At the r2SCAN's bands fitted to HSE06's (with spin-orbit coupling) level, Cd₃BeS₄ (space group I-42m) shows an electronic band gap used (HSE06 hybrid functional, spin-orbit effects included) of 2.73 eV.
According to r2SCAN's bands fitted to HSE06's (with spin-orbit coupling), Ge₈Se₇S (space group P-1) has an electronic band gap used (HSE06 hybrid functional, spin-orbit effects included) of 1.39 eV.
According to r2SCAN's bands fitted to HSE06's (with spin-orbit coupling), CsZnAuSe₂ (space group Cmme) has an electronic band gap used (HSE06 hybrid functional, spin-orbit effects included) of 2.66 eV.
At the r2SCAN's bands fitted to HSE06's (with spin-orbit coupling) level, Rb₃Ag₃P₂ (space group R-3m) shows an electronic band gap used (HSE06 hybrid functional, spin-orbit effects included) of 1.97 eV.
At the r2SCAN's bands fitted to HSE06's (with spin-orbit coupling) level, ScNbNi₂Ge₂ (space group R3m) shows an electronic band gap used (HSE06 hybrid functional, spin-orbit effects included) of 0.81 eV.
According to r2SCAN's bands fitted to HSE06's (with spin-orbit coupling), CaBi2Se4 (space group R-3m) has an electronic band gap used (HSE06 hybrid functional, spin-orbit effects included) of 0.34 eV.
At the r2SCAN's bands fitted to HSE06's (with spin-orbit coupling) level, PbSb2Te4 (space group R-3m) (temperature: 600, bands: hse06, carriers: electrons, doping: 19) shows an electronic band gap used (HSE06 hybrid functional, spin-orbit effects included) of 0.13 eV.
At the r2SCAN's bands fitted to HSE06's (with spin-orbit coupling) level, Ca₂CdSb₂ (space group Pnma) shows an electronic band gap used (HSE06 hybrid functional, spin-orbit effects included) of 0.43 eV.